First-principles data

Task: estimate the rev-vdW-DF2 result for Al(C2H5)F on Al/Ir-terminated IrAl(110).
Answer: shortest bond from adsorbate Al to surface Ir 2.56 Å, shortest bond from adsorbate Al to surface Al 2.72 Å, shortest bond from adsorbate F to surface Al 1.91 Å, Al-C bond length within the adsorbate 1.96 Å, C-H bond length within the adsorbate 1.10 Å and C-C bond length within the adsorbate 1.53 Å